First-principles data

Within AM05, CuAg3Pb2Te6 (space group P1) is found to have an electronic density of states near the Fermi level (within about 0.4 eV) of 0.501 states/eV per atom. Within DFT-r2SCAN, the (010) La$_2$YScO$_6$ surface (space group P2$_1$/c) (slab thickness = 8.9 Å) is found to have a surface energy γ of 1.2 J/m². Within DFT-r2SCAN, the (001) surface of CaMgAuAl (space group C2/m) (22.7 Å film) (remark: doubtful) is found to have an electronic density of states near the Fermi level (within about 0.2 eV) of 0.483 states/eV per atom. Within DFT-PBEsol, a sulfur substitutional on oxygen in K$_2$H$_2$MnOF$_5$ (space group P2$_1$/m) (1 of 4 replaced) (remark: not the ground state; doubtful) is found to have a computed widest band gap in the vicinity of the Fermi level of 0.602 eV. Within DFT-r2SCAN, a chlorine substitutional on selenium in ordered In$_{0.5}$Al$_{0.5}$Se (space group I4/mcm) (1 of 16 replaced) is found to have a substitution energy of -0.4 eV. Within DFT-r2SCAN, Ca2YO3 (space group C2/m) is found to have a mean atomic volume of 14 Å³/atom. The (110) surface of Ca2AgIn (space group Fm-3m) (7.9 Å film) was studied in DFT-PBEsol, where its electronic density of states near the Fermi level (within about 0.2 eV) equals 0.799 states/eV per atom. Within DFT-r2SCAN, a sulfur substitutional on selenium in ordered Mg$_{0.25}$Hg$_{0.75}$Se$_{0.5}$Te$_{0.5}$ (space group Cmm2) (1 of 8 replaced) is found to have a lattice parameter a of 8.940 angstrom, a unit-cell edge length b of 8.963 angstrom, a unit-cell edge length c of 6.284 angstrom, an average of the 4 shortest interatomic distances from the doping site of 2.585 angstrom and a ΔV/V (per-atom volumes) of -0.804 %.